Simulation summary

ScInGa2O6 in R3, rhombohedral, sheared by +1.5% between the [1-100] and [11-20] axes by PET-OMat-S (machine-learned potential) -> ΔE vs. the undeformed cell 0.594 meV atom⁻¹, tangential stress 1.125 GPa
Ga3AlAs4 in Pmm2, orthorhombic, biaxial ε_∥ = +1%, (100) plane by PET-OMAD-S (machine-learned potential) -> average volume per atom 23.1 A^3/atom